Within r2SCAN+rVV10, the reaction C3H9OSi* + H2 → C3H10OSi + H* at a full inhibitor layer of chlorotrimethylsilane (bound by SiMe3Cl + H* → SiC3H9* + HCl; 2.7 per nm²) on amorphous Al2O3 with 7.2 OH per nm² (1.11 nm² cell) (remark: one patch of a glass that a learned potential made; other bonds change too; the slab has a lower form) is found to have a d(H–Al) of the new bond in the product of 1.69 Å.